Computed values

When a (001) slab of Ta2NiMg2O8 [#15] (outermost layer O, subsurface 2 O) is calculated with r2SCAN+U, the lowest empty surface level below the bottom of the conduction band is 0.60 eV and the scalar surface stress ½ Tr f (positive if tensile) is 2.5 N/m. We ran r2SCAN+rVV10 on a (010) slab of PbC2O4·2H2O [#62] (outermost layer 2 O, subsurface CH2) and found that its lowest empty surface level below the bottom of the conduction band is 0.13 eV and its scalar surface stress ½ Tr f (positive if tensile) is -0.1 N/m.